rev-vdW-DF2 on r²SCAN+rVV10 geometries run on single Zr atom on freestanding pristine monolayer 1T-HfS2 (remark: not checked against measurements) finished: energy barrier for passing through the monolayer from the landing site = 2.67 eV, penetration barrier through the sheet from the most stable site = 2.74 eV
HSE06+rVV10 on r²SCAN+rVV10 geometries run on Cu adatom on free-standing graphene with a 21.8° tilt grain boundary of pentagon-heptagon pairs (remark: not checked against measurements) finished: energy barrier for passing through the monolayer from the landing site = 5.72 eV
r²SCAN+rVV10 run on 1T-PtSe2 monolayer, free-standing, with one top-side Se point vacancy and one Au atom (remark: not checked against measurements; from below, a trap on the path costs more to leave) finished: out-of-plane diffusion barrier across the sheet from the top side, from the landing site = 2.57 eV, out-of-plane diffusion barrier across the sheet from the bottom side, from the landing site = 0.52 eV
r²SCAN+rVV10 run on single Zn atom on freestanding pristine monolayer 1T-PtSe2 (remark: not checked against measurements; a trap on the path costs more to leave) finished: energy barrier for passing through the monolayer from the landing site = 1.45 eV
HSE06+rVV10 on r²SCAN+rVV10 geometries run on one Pt atom on free-standing monolayer 1H-MoS2 with a 21.8° tilt boundary of pentagons and heptagons, with Mo-Mo bonds (remark: not checked against measurements; leaving the opening costs more) finished: energy barrier for passing through the monolayer from the landing site = 1.36 eV
rev-vdW-DF2 run on one Co atom on defect-free freestanding single-layer 1H-TaS2 (remark: not checked against measurements; assumes that the spin changes freely) finished: energy barrier for passing through the monolayer from the landing site = 2.15 eV
rev-vdW-DF2 on r²SCAN+rVV10 geometries run on single Sn atom on free-standing monolayer 1H-MoS2 doped with O at both S sites of one column (remark: not checked against measurements; assumes that the spin changes freely) finished: energy barrier for passing through the monolayer from the landing site = 5.44 eV
r²SCAN+rVV10 run on one Cr atom on free-standing monolayer 1T-SnS2 with one S vacancy in the upper face (remark: not checked against measurements; a trap on the path costs more to leave; from below, a trap on the path costs more to leave) finished: out-of-plane diffusion barrier across the sheet from the top side, from the landing site = 0.93 eV, out-of-plane diffusion barrier across the sheet from the bottom side, from the landing site = 1.17 eV
r²SCAN+rVV10 run on one Mo atom on free-standing monolayer 1H-WSe2 with one Se vacancy in the upper face (remark: not checked against measurements; the top is a crossing of two electronic states; from below, a trap on the path costs more to leave) finished: out-of-plane diffusion barrier across the sheet from the top side, from the landing site = 3.78 eV, out-of-plane diffusion barrier across the sheet from the bottom side, from the landing site = 0.94 eV
HSE06+rVV10 on r²SCAN+rVV10 geometries run on single Ti atom on free-standing ML h-BN with an B-rich 5-7 tilt grain boundary (B-B bonds, misorientation 21.8°) (remark: not checked against measurements; assumes that the spin changes freely) finished: out-of-plane diffusion barrier across the sheet from the top side, from the landing site = 2.45 eV, out-of-plane diffusion barrier across the sheet from the bottom side, from the landing site = 2.56 eV
RPBE on r²SCAN+rVV10 geometries run on Sn adatom on suspended graphene containing a divacancy (DV) (remark: not checked against measurements; a trap on the path costs more to leave; the highest hop lies on one face, not in the crossing; leaving the opening costs more) finished: energy barrier for passing through the monolayer from the landing site = 0.44 eV
r²SCAN+rVV10 run on one Cs atom on free-standing monolayer 1H-WS2 with one W vacancy (remark: not checked against measurements) finished: energy barrier for passing through the monolayer from the landing site = 6.23 eV
HSE06+rVV10 on r²SCAN+rVV10 geometries run on single Sr atom on free-standing graphene with a divacancy whose rim is decorated with one H on each of its 4 atoms (remark: not checked against measurements) finished: energy barrier for passing through the monolayer from the landing site = 3.64 eV, penetration barrier through the sheet from the most stable site = 3.69 eV
RPBE on r²SCAN+rVV10 geometries run on one Li atom on free-standing monolayer h-BN with a single B vacancy whose 3 rim atoms are replaced by O (remark: not checked against measurements) finished: energy barrier for passing through the monolayer from the landing site = 1.05 eV
HSE06+rVV10 on r²SCAN+rVV10 geometries run on one K atom on free-standing graphene with a divacancy whose 4 rim atoms are replaced by O (remark: not checked against measurements) finished: energy barrier for passing through the monolayer from the landing site = 3.52 eV
rev-vdW-DF2 on r²SCAN+rVV10 geometries run on single Ti atom on suspended graphene with one C vacancy and N substituted at all 3 rim sites (remark: not checked against measurements; leaving the opening costs more) finished: energy barrier for passing through the monolayer from the landing site = 2.15 eV